DFT results

compound & symmetry & system & theory & result \\
\hline
sodium bismuthate & #161 & in the NaNbO$_3$ lattice & DFT-PBEsol & average nearest-neighbor distance ⟨d$_{NN}$⟩ 2.066 Å; average of the 6 shortest interatomic distances from the Bi site 2.071 Å \\
Mn$_4$TiCaSi$_4$ & #12 & - & DFT-PBEsol & average DOS within approximately ±0.2 eV of the Fermi level 0.566 states/eV per atom; degree of spin polarisation around E$_F$ 23.76 %; maximum spin magnetic moment on a single atom 1.879 μ_B \\